r²SCAN+rVV10 gives the band of the N-C stretch of CH3 bonded to N (mixed with the C-C stretch of CH3 bonded to C; rock of CH3 bonded to C; 4 modes per cell) at the reacting site after the step Hf(NEtMe)4 → Hf(NEtMe)3* + NEtMe* on bare α-quartz SiO2(0001), closed by siloxane bridges (lateral cell size 1.4 nm²) (remark: the product may have lower forms) an average length of the bonds undergoing the stretching vibration of 1.464 angstrom, a Cartesian harmonic force constant k coupling the two atoms along their bond of 18.8 eV/Å² and a portion of the band attributable to the stated motion of 25 %.

r²SCAN+rVV10 predicts that the band of the symmetric Si-H stretch of SiH2 bonded to Cl and Si (one mode per cell) at the reacting site after the step SiH2Cl2(g) → SiH2Cl* + Cl* (at the two atoms of one dimer (bare Si and bare Si)) on Si (001) (2×1 phase, H-capped elsewhere) (lateral cell size 2.4 nm²) (remark: the product may have lower forms) has an average length of the bonds undergoing the stretching vibration of 1.484 angstrom and a Cartesian harmonic force constant k coupling the two atoms along their bond of 16.8 eV/Å².